Simulation summary

At the r2SCAN meta-GGA level, a Ga atom (bonded to 4 O; 3.60 Å from the defect) at an O vacancy (charge +2; the missing O was bonded to 1 In, 1 Ga and 1 Zn; nearest metals In at 2.2 Å, Zn at 2.2 Å, Ga at 2.8 Å, Zn at 3.1 Å and In at 3.5 Å) in InGaZnO$_4$ (amorphous, low density, 5.24 g/cm³) (remark: not checked against measurements; a learned potential made the glass; includes a lasting rearrangement of the glass; without the cell's charged background, about 0.2 eV higher per unit of positive charge; with the core hole its sign may differ) shows a Ga 1s BE shift (initial state only) vs. mean Ga BE of the defect-free film of 0.23 eV and a Ga 1s binding energy shift without final-state effects, relative to the same atom in the absence of the defect of 0.11 eV.